First-principles data

tetragonal MoCs2OBr5 (I4mm, No. 107), (100)-oriented surface, 15.0 Å film by HISS → CBM depth below vacuum 4.12 eV